First-principles data

formula	symmetry	case	method	result
TiRhNi$_{2}$	P6$_{3}$/mmc, No. 194	-	PBE	lattice parameter along the a axis 5.288 Å; unit-cell parameter c 12.61 Å
PbSiGe$_{2}$	P3m1, No. 156	-1% (11$\bar{2}$0) biaxial strain	PBEsol	lattice parameter along the a axis 4.135 Å; unit-cell parameter c 13.73 Å; D$_{calc}$ 6.156 g/cm^3; average distance from each atom to its closest neighbor 2.489 Å; shortest center-to-vertex distance in the Pb coordination polyhedron 2.605 Å; longest Pb–neighbour distance in the first coordination sphere 2.711 Å